When AlB2AsPSb (Cm) is calculated with vdW-DF-cx (remark: doubtful: it includes the strain energy of another functional's geometry), the energy relative to the composition-weighted average of AlB₂P₂Sb and AlB₂As₂Sb in their P3m1 forms is 0.698 meV/atom.